First-principles data

Q: What does r²SCAN give for an O atom (bonded to 1 In, 2 Ga and 1 Zn; 2.64 Å from the defect) at an O vacancy holding one H (charge -1; as H on metal; the missing O was bonded to 2 Ga and 2 Zn; nearest metals Zn at 1.3 Å, Zn at 1.6 Å, Ga at 2.3 Å, In at 2.8 Å and Ga at 3.2 Å) in melt-quenched amorphous InGaZnO₄ (quench rate 3 K/ps) (remark: not checked against measurements; a learned potential made the glass; it may ionize in a larger cell; metals trap two of the electrons, and in HSE06 such forms are almost never as stable as charge +1; without the cell's charged background, about 0.2 eV higher per unit of positive charge; with the core hole its sign may differ)?
A: The initial-state O 1s binding energy relative to the average for oxygen in the defect-free film is 0.40 eV and the initial-state oxygen 1s core-electron binding energy minus that of the same atom without the defect is 0.25 eV.